{"compound": "Sc₃NiCu₂", "space_group": "Cmmm, No. 65", "system": "at 6 GPa", "method": "r²SCAN", "cell volume per atom [Å³ per atom]": 15.6}
{"compound": "ZnHgS2", "space_group": "P3m1", "method": "GGA-PBEsol", "K_0 [GPa]": 66}
{"compound": "ordered In₀.₂₅Al₀.₇₅P₀.₂₅Sb₀.₇₅", "space_group": "R3m, No. 160", "system": "ε_[112̄0] = -3%, uniaxial", "method": "optPBE-vdW", "strain energy E_s [meV per atom]": 6.635, "applied uniaxial stress (σ > 0 for tension) [GPa]": -2.432}
{"compound": "AgAuGe₂Se₂S₄", "space_group": "Cm, No. 8", "method": "optB88-vdW", "formation enthalpy [eV per atom]": -0.23}
{"compound": "ordered Cd₀.₅Hg₀.₅PbS₀.₅Te₁.₅", "space_group": "Pm, No. 6", "method": "r²SCAN", "formation enthalpy [eV per atom]": -0.38}
{"compound": "ordered MgTe₀.₂₅S₀.₅Se₀.₂₅", "space_group": "Pmm2, No. 25", "method": "optB88-vdW", "calculated electronic band gap [eV]": 1.78}
{"compound": "ordered Mg₀.₇₅Cd₀.₂₅S", "space_group": "Cmmm, No. 65", "method": "GGA-PBEsol", "cell volume per atom [Å³ per atom]": 18.1}
{"compound": "HgRh₂O₄", "space_group": "Fd3̄m, No. 227", "method": "GGA-PBEsol", "K_0 [GPa]": 176}